First-principles data

crystal & space group & system & method & vacuum work function [eV] \\
\hline
Mn1 S1 Se1 & No. 10 & nanosheet, 2 layers & LDA & 5.61 \\
umangite (Cu3Se2) & - & (1 0 0) slab, 12.5 Å film & r2SCAN & 5.63 \\
S6 Ta2 W1 & No. 8 & nanosheet, 1 layer & LDA & 6.14 \\
tantalum disulphide & - & nanosheet & PBEsol & 5.97 \\